First-principles data

o-phase Hf0.5Zr0.5O2 MIM stack (TiN(111) electrodes, O excess of 5.6 atoms nm⁻²), added F atom (bonded to 1 Ti at 2.12 Å and 2 Zr at 2.14 to 2.25 Å; 2.1 Å into the orthorhombic Hf0.5Zr0.5O2 from the electrode's outer plane that the polarization points away from) at interstitial F (2.1 Å into the orthorhombic Hf0.5Zr0.5O2 from the electrode's outer plane that the polarization points away from) in a stack by PBEsol ΔSCF on r2SCAN geometries (remark: atoms' shifts narrowly missed their lab check; one small model of the interface; the oxide has a head-to-head domain wall; the oxide's binding energies are probably too high) => Fermi-level-referenced F 1s binding energy (calibrated with one measured line) 685.79 eV
HfZrO4 (Pc), W on Hf's site next to interstitial H, polar orthorhombic phase, Hf and Zr in alternate (001) planes, charge 0, C1 symmetry by HSE06 at r2SCAN's lattice => hydrogen–tungsten bond distance in the defect center 1.653 angstrom
HCHO* → CH2* + O* on acac-precovered Ir(111) (3.1 acac/nm²), 1.61 nm² cell, acac: acetylacetonate by RPBE//rev-vdW-DF2 (remark: the layer rearranges into a higher form than its reference, and a lower one may exist; the layer has a lower arrangement that the search missed; the barrier may be too high, as the path starts above the reactants' lowest state; the search may have missed a lower arrangement of the layer; the reactant is unbound in this method, so this means little) => intrinsic activation energy of the surface step, from the adsorbed reactant 1.85 eV
oxygen interstitial close to the amorphous Al2O3/amorphous InGa3Zn2O8 interface, 2.2 Å inside amorphous InGa3Zn2O8 from interface 1, 1×Al + 1×In + 1×Zn bonding in charge state +2, 2×Al + 1×Ga + 1×Zn in charge state -2 by hybrid DFT (HSE06) (remark: one site in one model; the defect moves or rebonds away from this site; its depth differs with its charge) => integrated spin density in charge state -2 0.00 μB, nearest-neighbour distance of the O atom (O–Al), q = -2 1.892 angstrom, atomic charge of O in the intrinsic atomic orbital basis, charge state -2 -0.96 e
the aqueous cleavage of the Si-H bond of SiH2(OH)-H by HF, 3 further explicit waters, etchant at 1 mol/L, associative path by ωB97M-V/C-PCM//B3LYP-D4 (remark: this method missed its lab check) => free energy of the pre-reaction complex with respect to the isolated reactants at 25 °C 16.5 kJ/mol, free energy of the adduct intermediate relative to the isolated reactants at 25 °C 61.6 kJ/mol, free energy of the second transition state (Si–H bond breaking and hydrogen transfer) with respect to the isolated reactants at 25 °C 68.0 kJ/mol, product-complex free energy at 25 °C, referenced to the free reactants -86.3 kJ/mol
transition state of the gas-phase protolysis PtH(CH3)2Cp + H2 → PtH2(CH3)Cp + CH4, on the singlet potential energy surface by ωB97X-D3(BJ) => distance between the Pt and C atoms of the bond being broken 2.24 angstrom, Mayer bond order for the Pt-C bond being cleaved 0.57, interatomic distance of the H–H bond undergoing cleavage 1.03 angstrom, breaking H···H Mayer bond order 0.38, incipient Pt–H bond distance 1.69 angstrom, Mayer bond index for the forming Pt-H bond 0.48
tetragonal (P42/nmc) HfO2 with La on 3.12% of the cation sites, Y on 3.12% of the cation sites and compensating vacancies on 1.56% of the O sites, stress-free, one quasi-random Hf30LaYO63 cell by r2SCAN+rVV10 (remark: the tetragonal cell is distorted, and is tetragonal only on average) => crystallographic density 10.212 g/cm³, effective phonon frequency of the polar modes 251 cm⁻¹
4H-carborundum, substitutional B impurity at the Si site next to a substitutional Mg impurity at the Si site, 4H polytype, charge -1, spin 1, on the quasi-cubic site of Si and the quasi-cubic site of Si, about C1 symmetry, nucleus: C with 1 B at 1.78 Å and 3 Si at 1.88 to 1.90 Å, 2.63 Å from the atom with the most spin by PBEsol on HSE06 geometries (remark: the ground state is unsure) => ¹³C isotropic hyperfine parameter a_iso 24.9 MHz, b(¹³C) (where A∥ = a + 2b) 4.80 MHz, ∫(ρ↑ − ρ↓) dV over the atom's Voronoi cell 0.106 electrons